Crystal & Theory & Segregation energy normalized by the number of defects [eV] & γGB [J/m^2] \\
\hline
(10-11) ruthenium grain boundary doped with O interstitially in void 2 and substitutionally on the tightly packed Ru site & r2SCAN (VASP, on a learned potential's structure, cutoff ev: 450, grain ang: 15, mesh ang: 45, relaxed ang: 10, semicore: True) & -1.83 & -3.85 \\